Computed values

Q: What does revTPSS give for Co$_{3}$Ni (#221) (pressure: 3 GPa)?
A: The calculated energy gap is 0.00 eV.

Task: estimate the GFN1-xTB (tight binding) result for ordered Si$_{0.5}$Sn$_{0.5}$ (#8).
Answer: mean atomic volume 26.8 Å³/atom

Task: estimate the HISS+SOC result for SrNiSeO6 (P312) (on the lattice of SrNiTeO6).
Answer: calculated smallest direct gap 3.673 eV

Q: What does MACE-MPA-0+D3(BJ) (machine-learned potential) give for ScAuSe$_{2}$ (#164) (remark: doubtful: the cell is unstable against strain in DFT)?
A: The elastic modulus C$_{11}$ is 108.0 GPa, the elastic modulus C$_{12}$ is 80.63 GPa, the elastic modulus C$_{13}$ is 76.13 GPa, the elastic modulus C$_{33}$ is 144.4 GPa and the elastic modulus C$_{44}$ is -15.79 GPa.

Q: What does HSE06 give for Ga3P2As (P3m1)?
A: The calculated energy gap is 2.11 eV.

Task: estimate the r²SCAN result for ordered Ba$_{0.5}$Sr$_{0.5}$Ag$_{2}$GeSi (#38) (under biaxial strain of +4.5% in the (001) plane, other dimensions fixed) (remark: without LO-TO splitting).
Answer: highest-frequency Γ mode without LO–TO splitting 281 cm^-1

Task: estimate the PBEsol+D3 result for KTl2InF4 (Pm).
Answer: mean atomic volume 19.5 Å³/atom

Task: estimate the RS-DDH result for Cs$_{2}$Rb$_{2}$BeAs$_{2}$ (#166).
Answer: calculated energy gap 1.90 eV

Q: What does HSE06 give for Mg$_{2}$ZnAs$_{2}$ (#156)?
A: The calculated smallest direct gap is 1.448 eV.

Q: What does mTASK give for ordered Sn$_{0.5}$Si$_{0.5}$O$_{2}$ (#20) (remark: doubtful)?
A: The hole effective mass (harmonic mean over directions) is 4.804 m_0.

Q: What does HSE06+BSE give for RbSrCO$_{3}$F (#187) (under biaxial strain of +2% in the (10$\bar{1}$0) plane, other dimensions fixed)?
A: The E$_{b}$ (lowest direct exciton) is 1.952 eV and the n(589 nm) with excitonic effects is 1.603.

Task: estimate the MACE-MPA-0 (machine-learned potential) result for CoPdNi$_{2}$N (#123).
Answer: minimum optical phonon frequency ω$_{min}$ at the Γ point (imaginary modes negative) 89.19 cm^-1

Task: estimate the HSE06 result for YTiInAl (#99) (remark: not the ground state).
Answer: electronic density of states near the Fermi level (within about 0.2 eV) 0.329 states/eV per atom, spin polarization around the Fermi energy -4.47 % and maximum local spin moment 1.302 Bohr magnetons

Task: estimate the SevenNet-0+D3(BJ) (machine-learned potential) result for Li$_{4}$BaSb$_{2}$ (#166).
Answer: bulk modulus 34 GPa

Q: What does r²SCAN give for double perovskite tricalcium tungstate (strained +0.75% in shear between [100] and [010])?
A: The E$_{strained}$ − E$_{unstrained}$ is 0.164 meV per atom and the shearing stress (τ) is 0.547 GPa.

Q: What does LC-ωPBE+SOC give for InAlAsSb (P2221)?
A: The calculated energy gap is 4.91 eV.

Task: estimate the r²SCAN result for CdInAsS (#160).
Answer: m$_{e}$* 0.06 m_0

Q: What does r²SCAN give for CsCu$_{2}$F$_{3}$ (#71)?
A: The formation energy per atom is -1.64 eV per atom.

Task: estimate the PBEsol+DMFT result for LaPdGeO (#129).
Answer: maximum dynamically screened moment of a d shell in the paramagnetic state 0.000 Bohr magnetons, max. instantaneous d moment 0.749 Bohr magnetons and QP mass enhancement 1.010

Task: estimate the SOGGA11 result for CuPdAs (#129) (remark: without LO-TO splitting).
Answer: highest-frequency Γ mode without LO–TO splitting 202 cm^-1

Q: What does PBEsol give for Si$_{5}$C$_{3}$Ge$_{2}$ (#119) (biaxially strained by -1.6% in the (001) plane)?
A: The minimum optical phonon frequency ω$_{min}$ at the Γ point (imaginary modes negative) is 59.75 cm^-1.

Q: What does PET-OMAD-S (machine-learned potential) give for ordered MgS$_{0.25}$Te$_{0.75}$ (#8) (biaxially strained by -2% in the (001) plane)?
A: The mean atomic volume is 29.8 Å³/atom.

Task: estimate the rSCAN result for Ga$_{2}$BiAs (#160).
Answer: electronic density of states near the Fermi level (within about 0.2 eV) 0.075 states/eV per atom

Q: What does rVV10 give for Sc$_{2}$CH$_{2}$ (#164)?
A: The formation energy per atom is -0.69 eV per atom.

Task: estimate the vdW-DF result for V$_{2}$MoFe (#225) (remark: without LO-TO splitting).
Answer: highest-frequency Γ mode without LO–TO splitting 257 cm^-1

Q: What does r2SCANh give for ordered In$_{0.25}$Ga$_{0.75}$P$_{0.5}$Sb$_{0.5}$ (#115) (biaxially strained by -2% in the (001) plane)?
A: The calculated smallest direct gap is 0.870 eV.

Q: What does r2SCAN+D3(BJ) give for InPS$_{3}$ (#12)?
A: The mean atomic volume is 21.5 Å³/atom.

Q: What does PBEsol give for HgGa$_{4}$P$_{4}$Se (#160) (biaxially strained by +0.75% in the (0001) plane)?
A: The E$_{strained}$ − E$_{unstrained}$ is 1.182 meV per atom and the mean biaxial stress (tension positive) is 1.161 GPa.

Q: What does r²SCAN give for GaPO$_{2}$Se$_{2}$ (#1)?
A: The hole effective mass (harmonic mean over directions) is 1.003 m_0.

Task: estimate the PBEsol result for ordered Cs$_{0.5}$Rb$_{0.5}$LaO$_{2}$ (#187) (biaxially strained by +1.5% in the (0001) plane).
Answer: E$_{strained}$ − E$_{unstrained}$ 5.273 meV per atom and mean biaxial stress (tension positive) 2.785 GPa

Task: estimate the PBEsol result for WPt$_{2}$Cu (#123) (under biaxial strain of +1.5% in the (100) plane, other dimensions fixed).
Answer: calculated energy gap 0.00 eV

Q: What does r²SCAN give for CGeSi6 (R3m)?
A: The formation energy per atom is 0.20 eV per atom.